{"compound": "magnesium uranium nitride Mg3UN4", "space_group": "Cmmm", "system": "gap: HSE06, wavelength: 286, period: 78, width: 24, height: 118", "method": "Meep, on r2SCAN with the gap of HSE06", "wire-grid extinction ratio at 286 nm [dB]": 10.8, "wire-grid transmittance at 286 nm [%]": 77}